## a-SiO2 with 4.1 surface OH sites per nm², band of the Hf-N stretch of N bonded to two C and Hf (mixed with the N-C stretch of CH3 bonded to N; the lower in wavenumber of 2 such; one mode per cell) at the reacting site before the step O-H* + (O)2Hf(NEtMe)2* → (O)3Hf(NEtMe)* + HNEtMe (earlier: Hf(NEtMe)4 binds at O-H and loses NEtMe as HNEtMe, then the grafted group loses NEtMe as HNEtMe to another O-H), simulation cell of 1.5 nm²
r2SCAN+rVV10 results
remark: not checked against measurements; one small patch, and a learned potential made the glass
infrared intensity (per cell, field normal to the surface): 11 km/mol